BaV2O2F8 (P-1, no. 2) by r2SCAN+rVV10 → V/N 13.1 Å3/atom
SnB2O3F2 (P31m) by r²SCAN → V/N 10.5 Å3/atom
NaTaN2 (R-3m, no. 166) by r²SCAN → V/N 11.9 Å3/atom
RbYO2 (R-3m) by r²SCAN → V/N 17.1 Å3/atom
AgBiF4 (P4/mmm, no. 123) by r²SCAN → V/N 15.2 Å3/atom
Ba4Se3S (R-3m, no. 166) by r2SCAN+rVV10 → V/N 35.2 Å3/atom
1T-ZrS2 by r2SCAN+rVV10 → V/N 22.9 Å3/atom
Ag3(SO4)F (P-43m, no. 215) by r²SCAN → V/N 13.8 Å3/atom